Calculated properties

Task: estimate the r2SCAN result for monoclinic TiPd8Zn2 (space group C2/m).
Answer: color coordinate L* 85, CIELAB red-green coordinate a* -1, CIE 1976 b* coordinate 2 and C*_ab 2

Task: estimate the r2SCAN result for tetragonal Mg14AgIn (space group P4/mmm).
Answer: color coordinate L* 96, CIELAB red-green coordinate a* 0.00, CIE 1976 b* coordinate 0.00 and C*_ab 0.00

Q: What does r²SCAN+rVV10 give for tetragonal BaAgAuSb2 (space group I-4m2)?
A: The color coordinate L* is 75, the CIELAB red-green coordinate a* is 1, the CIE 1976 b* coordinate is -2 and the C*_ab is 2.

Task: estimate the r2SCAN result for tetragonal ZrVP (space group P4/nmm).
Answer: color coordinate L* 79, CIELAB red-green coordinate a* -1, CIE 1976 b* coordinate 1 and C*_ab 1

Q: What does r2SCAN give for SrSnSi (space group C2/m)?
A: The color coordinate L* is 74, the CIELAB red-green coordinate a* is -2, the CIE 1976 b* coordinate is -2 and the C*_ab is 3.

Task: estimate the r2SCAN result for tetragonal Sr2MgIn4Al3 (space group P-4m2).
Answer: color coordinate L* 82, CIELAB red-green coordinate a* 2, CIE 1976 b* coordinate -2 and C*_ab 3

Task: estimate the r2SCAN result for tetragonal SrPt2ZnAl (space group I-4m2).
Answer: color coordinate L* 80, CIELAB red-green coordinate a* 6, CIE 1976 b* coordinate 8 and C*_ab 10

Q: What does r2SCAN give for hexagonal Sc3PdIn3Ge2 (space group P-62m)?
A: The color coordinate L* is 77, the CIELAB red-green coordinate a* is 0.00, the CIE 1976 b* coordinate is -1 and the C*_ab is 1.

Task: estimate the r2SCAN result for orthorhombic TaNbCo (space group Fmmm).
Answer: color coordinate L* 81, CIELAB red-green coordinate a* 1, CIE 1976 b* coordinate 2 and C*_ab 2

Task: estimate the r2SCAN result for LaPd2Au (space group R-3m).
Answer: color coordinate L* 73, CIELAB red-green coordinate a* 2, CIE 1976 b* coordinate 0.00 and C*_ab 2

Q: What does r2SCAN give for tetragonal CaYRhPt (space group P4mm)?
A: The color coordinate L* is 83, the CIELAB red-green coordinate a* is 0.00, the CIE 1976 b* coordinate is 15 and the C*_ab is 15.

Task: estimate the r2SCAN result for tetragonal Ba2CuAl4Si3 (space group P-4m2).
Answer: color coordinate L* 78, CIELAB red-green coordinate a* 1, CIE 1976 b* coordinate -2 and C*_ab 2

Q: What does r2SCAN give for LaCu6Au6 (space group Immm)?
A: The color coordinate L* is 82, the CIELAB red-green coordinate a* is 4, the CIE 1976 b* coordinate is 8 and the C*_ab is 9.

Task: estimate the r2SCAN result for orthorhombic Y6CuS4 (space group Cmcm).
Answer: color coordinate L* 74, CIELAB red-green coordinate a* 6, CIE 1976 b* coordinate 20 and C*_ab 21

Task: estimate the r2SCAN result for trigonal TiMo2CoP4 (space group P-3m1).
Answer: color coordinate L* 75, CIELAB red-green coordinate a* -1, CIE 1976 b* coordinate -3 and C*_ab 3

Task: estimate the r2SCAN result for orthorhombic Sc2AlGe2 (space group Immm).
Answer: color coordinate L* 77, CIELAB red-green coordinate a* 1, CIE 1976 b* coordinate 4 and C*_ab 4

Q: What does r2SCAN give for SrIrAuGa2 (space group P4/nmm)?
A: The color coordinate L* is 84, the CIELAB red-green coordinate a* is -1, the CIE 1976 b* coordinate is 0.00 and the C*_ab is 1.

Q: What does r2SCAN give for tetragonal ZrRhPdZn (space group I-4m2)?
A: The color coordinate L* is 76, the CIELAB red-green coordinate a* is -1, the CIE 1976 b* coordinate is 1 and the C*_ab is 1.

Task: estimate the r2SCAN result for cubic HfZrFe4 (space group F-43m).
Answer: color coordinate L* 82, CIELAB red-green coordinate a* -2, CIE 1976 b* coordinate 4 and C*_ab 4

Task: estimate the r2SCAN result for hexagonal Ca2AgAl3 (space group P63/mmc).
Answer: color coordinate L* 81, CIELAB red-green coordinate a* -1, CIE 1976 b* coordinate -2 and C*_ab 2

Task: estimate the r2SCAN result for La2MgRh4As3 (space group P-4m2).
Answer: color coordinate L* 74, CIELAB red-green coordinate a* 1, CIE 1976 b* coordinate -3 and C*_ab 3

Task: estimate the r2SCAN result for tetragonal Pt9Sn2Bi (space group P4/mmm).
Answer: color coordinate L* 82, CIELAB red-green coordinate a* 1, CIE 1976 b* coordinate 1 and C*_ab 2

Task: estimate the r2SCAN result for tetragonal Ba2Au4Ga3Ge (space group P-4m2).
Answer: color coordinate L* 85, CIELAB red-green coordinate a* -1, CIE 1976 b* coordinate 3 and C*_ab 3

Task: estimate the r²SCAN+rVV10 result for mitrofanovite Pt3Te4 (space group R-3m).
Answer: color coordinate L* 85, CIELAB red-green coordinate a* -2, CIE 1976 b* coordinate 3 and C*_ab 4